First-principles data

r2SCAN run on P in the Σ = 5 (210) symmetric tilt boundary of fcc Ir, tilt axis [001], solute coverage 1.21 atoms/nm² (remark: this method missed its lab check) finished: segregation energy at the most stable site, relative to the most stable site in bulk Ir (negative = bound) = -2.19 eV